Computed values

In the lab, unstrained SrRuO3 (phase not stated) shows a band gap of 0 eV (metallic, no gap).
Task: estimate the PBEsol+DMFT result for monostrontium ruthenate (SrRuO3) (I4/mcm) (+0.5% equibiaxial strain in (110)).
Answer: calculated E_gap 0.00 eV

Task: estimate the HSE12s result for Zn2Rh2LaB (P4/mmm).
Answer: calculated E_gap 0.00 eV